First-principles data

Sr2ZrTiO6 [Pm] was studied in PBE0 (remark: doubtful: it includes the strain energy of another functional's geometry), where its energy relative to the composition-weighted average of SrTiO3 and SrZrO3 in their P21/m forms equals 8.577 meV atom⁻¹.